Crystal, Symmetry, Case, Theory, Remark, Result
Rh, "Fm-3m, cubic", "brittle cleavage along a (111) sheet of Ti solutes occupying Rh lattice sites, 4.0 Ti per nm² or 1 per 4 primitive cells of the plane, neutral cell, cut between atomic planes 2.19 Å apart", r2SCAN, r2SCAN probably overstates the clean faces' magnetism, decohesion energy without relaxation at a separation of 2.2 Å beyond the equilibrium interplanar spacing 4.491 J m-2; unrelaxed W_sep at large separation 4.869 J m-2
scission of Al(CH3O)(CH3)* into Al(CH3)* and CH3O* on Al-terminated ZrAl3 (110) in the D0₂₃ (ZrAl3-type) structure, -, -, r²SCAN+rVV10//rev-vdW-DF2, the same calculation in rev-vdW-DF2 missed its lab check, activation energy (Ea) relative to the adsorbed reactant state 0.61 eV
"4H-SiC(0001), with one OH on each top Si atom", -, "ordered monolayer of the aminosilane C16H37NSi (O-H* + R-SiMe2(NMe2) → O-SiMe2R* + HNMe2, R = dodecyl), 3.05 molecules per nm², 1 per cell", rev-vdW-DF2, this kind of calculation missed its lab check; on the hexagonally stacked one of this polytype's two terraces; such tilts were far too large; the reference surface relaxed to a lower form, polar angle of the tail axis measured from the substrate normal 49 °
S_N at an interfacial N dangling bond with three Ga back-bonds in SiO2 on the polar faces of Al0.25Ga0.75N, -, "1.1 Å into the Al0.25Ga0.75N from interface 2, the N face, (000-1), of Al0.25Ga0.75N against SiO2", HISS, one site in one model; a metastable level in HSE06; the defect moves or rebonds away from this site; the same calculation in HSE06 missed its lab check, energy of the +2/+1 transition level relative to the valence-band edge of Al0.25Ga0.75N 2.06 eV
clean (111) surface of copper, -, "C atom (bonded to 3 H and Si) of intact adsorbed SiMe(NMe2)3, coverage 1.14 per nm²", r²SCAN+rVV10, -, min. C-H bond distance 1.09 Å; longest C–H bond length 1.10 Å; C-Si bond distance 1.85 Å; z − z(top heavy atom of the adsorbate-free surface) 3.2 Å
low-cristobalite SiO2 (101) facet terminated by single silanols at 4.9/nm², -, "O atom (in C6H15O6Si; bonded to C and O) of the adsorbed product of the step O-Si(OEt)3* + O3 → O-Si(OEt)2(OCHMe-OOOH)* (earlier: Si(OEt)4 binds at O-H and loses OEt as EtOH), coverage 0.61 per nm²", PBEsol ΔSCF on r²SCAN+rVV10 geometries, not checked against measurements; the product may have lower forms, chemical shift ΔEb of the oxygen 1s binding energy relative to oxygen bonded to oxygen in O3 vapour -2.29 eV
amorphous Ga-Zn oxide (Ga:Zn = 5:1), -, "Ga atom (bonded to 5 O; 3.88 Å from the defect) at an O vacancy (charge 0; the missing O was bonded to 3 Ga; nearest metals Ga at 1.5 Å, Ga at 1.6 Å, Ga at 2.2 Å, Ga at 3.1 Å and Zn at 3.5 Å)", HSE06 on r²SCAN geometries, such values missed their lab check; a learned potential made the glass, ⁷¹Ga QCC (C_Q) -19.3 MHz
the aqueous cleavage of the Ge-O bond of Ge(GeH3)(OH)2-OGeH3 (a cluster model of germanium's native oxide) by H3PO4, -, "3 further explicit waters, etchant at 1 mol/L, associative path", ωB97M-V/SMD//B3LYP-D4, "this method missed its lab check; no saddle was found, so a constrained structure stands in for it", "TS2 electronic energy (Ge-O bond breaks, vs. free reactants) -44.9 kJ/mol"
"fluorinated m-ZrO2(-111), F areal density 18.0 × 10¹⁴ cm⁻²", -, "ligand transfer F* + BCl3 → Cl* + BFCl2, which hands Cl to a top Zr atom (originally bonded to 5 F and 3 O; already with 1 Cl in place of as many F), 1.33 nm² cell", r²SCAN+rVV10, "a surface atom is also pulled from its site; the product has a lower form; the starting surface has a lower form; the surface is metastable, as it has a lower form", "zero-point correction to ΔEr, non-interacting reactants to non-interacting products 0.01 eV"
Al_Ga with added F near the a-HfO2/a-InGaZnO4 interface, -, 6.4 Å into the amorphous InGaZnO4 from interface 1, HISS, one site in one model; shallow levels aren't counted, stable charge state q for any EF in the a-InGaZnO4 gap -1 e
perovskite BaTiO3 with 1 Mg for Ti and 1 O vacancy in 8 formula units, -, "lowest arrangement found, stress-free, space group Cm", r²SCAN+rVV10, not checked against measurements, maximum deviation of oxygen from its ideal crystallographic position 0.14 Å
amorphous InGaZnO4 with 6.9 OH per nm², -, "reaction OH* + EtSH → SEt* + H2O (surface group's replacement), 1.16 nm² cell", transition-state theory on RPBE//r²SCAN+rVV10, not checked against measurements; one patch of a glass that a learned potential made, log10 of the reaction rate per free site (s⁻¹) from the gas phase at 1 Torr and 200 °C -8.9; log10 of the reaction rate per free site (s⁻¹) from the gas phase at 1 Torr and 300 °C -7.3; log10 of the reaction rate per free site (s⁻¹) from the gas phase at 1 Torr and 400 °C -6.1
wurtzite GaN, P63mc, "Li on Ga's site next to Mn on Ga's site, charge 0, Cs symmetry", r2SCAN, -, average distance between the defect Li atom and 3 neighboring N atoms 1.992 Å; total spin moment m_spin 2 μB
180° domain wall on (010) in polar orthorhombic (Pca21) Hf0.833La0.083Ta0.083O2, -, "with the tetragonal pattern kept and the polar layers in register, one random arrangement of 216 sites", LDA on r²SCAN+rVV10 geometries, not checked against measurements, domain wall energy 335 mJ/m²
"the aqueous cleavage of the Ga-O bond of Ga(OH)2(H2O)-OIn(OH)2(H2O) (a cluster model of an oxide of In, Ga, Zn or Sn, such as IGZO or ITO) by oxalic acid", -, "3 further explicit waters, etchant at 1 mol/L, a path on which the metal first binds the new group", ωB97M-V/SMD//B3LYP-D4, "this method missed its lab check; includes the metal's uptake of water; the metal may hold too few waters; forms with a further bridge, which can be much lower, were left out", "E_elec(RC) rel. to isolated reactants -118.0 kJ/mol; electronic energy of the Ga–O bond-forming first transition state with respect to the separated reactants -109.3 kJ/mol; electronic energy ΔE of the intact-bond intermediate with a new non-aqua ligand on the metal, measured from the isolated reactants -160.0 kJ/mol; TS2 electronic energy (Ga-O bond breaks, vs. free reactants) -91.2 kJ/mol"
bare Ag(111), -, "ordered monolayer of the sulfonic acid C10H5F17O3S (R-SO3H → RSO3* + ½ H2, R = 1H,1H,2H,2H-perfluorodecyl), 2.78 molecules per nm², 1 per cell", BEEF-vdW on rev-vdW-DF2 geometries, not checked against measurements, SAM formation energy per molecule vs the unfunctionalized surface and gas-phase precursor (negative if exothermic) -1.50 eV; work function of the bare surface 4.65 eV